First-principles data

Compound	Space group	Case	Method	Remark	Net spin on all the Hf atoms [electrons]	Net spin on all the O atoms [electrons]	Net spin on all the Zr atoms [electrons]
monoclinic HfO2	P21/c	Zr on Hf's site next to interstitial O, charge -1, spin 1/2, about C1 symmetry	DD-PBE0 on HSE06 geometries	this charge is never the stable one	-0.03	1.04	0.00